First-principles data

Sn6Se4S (C2) / DFT-r2SCAN / average distance between S and its 6 nearest neighbours: 2.959 Å / average distance between Se and its 6 nearest neighbours: 3.002 Å
monoclinic SnGe₅Se₃S₃ (Cm) / DFT-PBEsol / average distance between S and its 6 nearest neighbours: 2.735 Å
Pb6Sn2Te3SSe4 (Cm) / DFT-r2SCAN / average distance between S and its 6 nearest neighbours: 3.062 Å / average distance between Te and its 6 nearest neighbours: 3.211 Å
monoclinic ordered BaY₂Se₁.₅S₁.₅ (C2/m) / DFT-r2SCAN / average distance between S and its 6 nearest neighbours: 2.940 Å / average distance between Se and its 6 nearest neighbours: 2.976 Å
orthorhombic ordered BaLa₃Te₁.₅S₂.₅ (Imm2) / DFT-PBEsol / average distance between S and its 6 nearest neighbours: 3.056 Å
monoclinic lithium magnesium zirconium sulfide Li₂MgZrS₄ (P2/m) / DFT-PBEsol / average distance between S and its 6 nearest neighbours: 2.589 Å
monoclinic ordered VSe₀.₇₅S₀.₂₅ (Pm) / DFT-r2SCAN / average distance between S and its 6 nearest neighbours: 2.499 Å / average distance between Se and its 6 nearest neighbours: 2.568 Å
monoclinic ordered Sc₄Se₁.₅S₁.₅ (C2/m) / DFT-r2SCAN / average distance between S and its 6 nearest neighbours: 2.578 Å / average distance between Se and its 6 nearest neighbours: 2.657 Å
orthorhombic Pb₄SrSeS₄ (Imm2) / DFT-HSE06 / average distance between S and its 6 nearest neighbours: 3.004 Å
orthorhombic SnGe₆Se₂S₃Te₂ (Imm2) / DFT-r2SCAN / average distance between S and its 6 nearest neighbours: 2.915 Å
monoclinic Pb₆Se₃STe₂ (C2) / DFT-HSE06 / average distance between S and its 6 nearest neighbours: 3.044 Å / average distance between Se and its 6 nearest neighbours: 3.114 Å
La4PdPS2 (P2/m) / DFT-r2SCAN / average distance between S and its 6 nearest neighbours: 2.991 Å